According to DFT (LDA), Li5O5Sb (#12) has a reciprocal of the direction-averaged inverse hole effective mass of 1.425 m₀.

According to DFT (r2SCAN), Be3MgSe4 (#215) ((001) biaxial strain, ε = -1.5%) has a reciprocal of the direction-averaged inverse hole effective mass of 0.468 m₀, a total energy per atom referenced to zero strain of 3.139 meV/atom and an average in-plane normal stress (+ tensile, − compressive) of -1.727 GPa.

At the DFT (r2SCAN) level, Mg2SnO4 (magnesium orthostannate) (#12) shows a reciprocal of the direction-averaged inverse hole effective mass of 2.535 m₀ and a 50th-percentile optical transition energy of 10.23 eV.

According to r2SCAN+rVV10, Ga3N2P (#155) has a reciprocal of the direction-averaged inverse hole effective mass of 2.078 m₀.